DFT results

Hf2MoWS4Te4 [Cm] / rev-vdW-DF2 / calculated density 7.576 g/cm³ / average nearest-neighbor distance ⟨dNN⟩ 2.590 Å / a 27.18 Å / cell parameter along the b axis 3.494 Å / unit-cell edge length c 6.034 Å / angle β between the conventional lattice vectors a and c 102.7 deg
Zr2Ni2Ag [P4/mbm], (100) surface plane, 10.5 Å thick layer / r2SCAN+rVV10 / surface energy per unit area 2.27 J/m^2
Cs4PtO4 [C2/m] / MACE-MPA-0 (machine-learned potential) / shear modulus (VRH average) 8.85 GPa / Young's modulus (Voigt–Reuss–Hill average) 23.01 GPa / Poisson's ratio (Voigt–Reuss–Hill average) 0.300 / longitudinal sound velocity vl (polycrystalline) 2.354 km/s / vt (polycrystal) 1.259 km/s / Debye temperature derived from elastic moduli 141.1 K
HfZr2N3 [P-6m2] / mBEEF / density of states within about 0.4 eV of the Fermi energy 0.237 states/eV per atom
Fe3Si [P63/mmc], (0001) surface, 6.1 Å film / HSE06 (remark: doubtful) / work function 4.68 eV
Mn3Pt [Pm-3m], (311) surface plane, 5.4 Å thick layer / HSEsol (remark: doubtful) / work function 3.96 eV
Ni6Ga8Al [R-3], substitutional Zn impurity at the Ga site (Zn_Ga) (6-fold site), substitution level 1/16 / r2SCAN+rVV10 / density of states within about 0.4 eV of the Fermi energy 0.275 states/eV per atom
RuPtP [F-43m], (110) surface, 11.8 Å film / PBEsol / calculated electronic band gap 0.00 eV
NbAu2 [I4/mmm], (001) surface, 18.1 Å film / PET-OMat-S (machine-learned potential) / surface energy per unit area 0.95 J/m^2
K2LiAgTiS4 [P1] / MACE-MPA-0+D3(BJ) (machine-learned potential) / average volume per atom 23.6 Å3/atom
CaZrIr4Si4 [P4/mmm], Ru substituting for Ir, 1 in 12 / HSE06 (remark: doubtful: it includes the strain energy of another functional's geometry) / ΔE_sub 0.39 eV
molybdenum monoboride (MoB) [I41/amd] / r2SCAN / a 3.115 Å / unit-cell edge length c 16.97 Å / calculated density 8.613 g/cm³ / average nearest-neighbor distance ⟨dNN⟩ 2.090 Å / minimum atomic pair distance r_min 1.868 Å [expt.: a = 3.11, c = 16.97 Å (α, MoB type), density 8.65 g/cm³ (α)]
SrAg6Zn6 [C2/m], substitutional Al impurity at the Zn site (Al_Zn) (site 1 of 2), substitution level 1/12 / PBEsol / ΔE_sub -0.12 eV
half-Heusler ScNiBi, substitutional Pb impurity at the Bi site (Pb_Bi), substitution level 1/8 / PBEsol / calculated E_LUMO − E_HOMO 0.000 eV
wurtzite-stannite copper zinc silicon sulfide, substitutional Fe impurity at the Zn site (Fe_Zn), substitution level 1/4 / r2SCAN / total magnetization of the cell 4 μB / maximum spin magnetic moment on a single atom 3.300 μB
Tl3CoCl5 [I4/mcm], neutral vacancy on the Tl sublattice (V_Tl) (10-fold site), 36-atom supercell, referenced to the pure elements / PBEsol (remark: doubtful: it relaxed to a cell whose proportions differ from the given one's by over 8%) / E_form 1.54 eV
Bi4SeTe5 [C2/m], (010) surface, 8.7 Å film / HSE06 (remark: doubtful: it includes the strain energy of another functional's geometry) / surface energy per unit area 0.22 J/m^2
Cr5MnSi2 [P-4m2], neutral Cr vacancy (site 1 of 2), 32-atom cell / r2SCAN (remark: doubtful) / mean outward displacement of first-shell atoms from the defect site -0.021 Å / largest displacement magnitude among host-lattice atoms 0.142 Å
BaIrRhO6 [P312], neutral native Rh interstitial (Rh_i), 27-atom supercell / vdW-DF3-opt1 (remark: doubtful: the average over energy may be far from the value at the Fermi level itself, and can even change the other way) / density of states within about 0.4 eV of the Fermi energy 0.580 states/eV per atom
Pt5Ag6 [C2/m], (100) surface, 9.1 Å film / r2SCAN+SOC / calculated electronic band gap 0.00 eV
YZrGe [I4/mmm] / HSE12s / density of states within about 0.2 eV of the Fermi energy 0.963 states/eV per atom
TaNbMo6 [P4/mmm], neutral Nb-on-Mo antisite (site 3 of 3), 32-atom cell / r2SCAN / density of states within about 0.4 eV of the Fermi energy 0.512 states/eV per atom
Ta3Au2 [I4/mmm] / PBEsol (remark: doubtful: it relaxed to a cell whose proportions differ from the given one's by over 8%) / average volume per atom 17.2 Å3/atom
barium gallate (BaGa2O4) [Fd-3m] / MS-B86bl / CBM effective mass 0.30 m_0
α-iron disilicide, substitutional Co impurity at the Fe site (Co_Fe), doped with 12.5% cobalt / PBEsol+SOC (remark: doubtful) / total magnetization of the cell 0.587 μB
HgTl4S2 [P-1] / r2SCAN+SOC (remark: doubtful) / CBM effective mass 0.23 m_0
BaPtAuBi2, (100) slab, film thickness ~10 Å, plane indexed on the ordered lattice, As replacing the outermost Bi atoms / HSE06 / density of states within about 0.2 eV of the Fermi energy 0.325 states/eV per atom
RbBrF2 [R-3m], (11-20) surface, 9.1 Å film / HSE06 / calculated electronic band gap 4.72 eV
Ba4GeTeBr2 [P2/m] / PBEsol / average volume per atom 38.8 Å3/atom
W2Mo2S7Te [Pm], Br substituting for Te, 1 in 4 / PET-OMat-S+D3(BJ) (machine-learned potential) / ΔE_sub -0.19 eV
RbZn2BO3Br2 [R32], neutral vacancy on the Br sublattice (V_Br), 36-atom supercell / PBEsol / total magnetization of the cell 1 μB / maximum spin magnetic moment on a single atom 0.106 μB
Mg2AgO6I [R3], neutral I on the Mg site (I_Mg) (site 1 of 2), 40-atom supercell, referenced to the pure elements / HSE06 (remark: doubtful: it includes the strain energy of another functional's geometry) / E_form 8.82 eV